Simulation summary

According to DFT-LDA, CCl4 (C2/c) has a computed smallest direct gap of 4.462 eV.

At the r²SCAN+D3(BJ) level, CFN (Imm2) shows a computed smallest direct gap of 6.705 eV.

At the M06-SX level, As4S2TeSeCl4 (Cm) shows a computed smallest direct gap of 2.129 eV.

According to DFT (r2SCAN), Hf2Pt2S6TeSe (P1) (on the lattice of Ti2Pt2S6TeSe) has a computed smallest direct gap of 0.703 eV.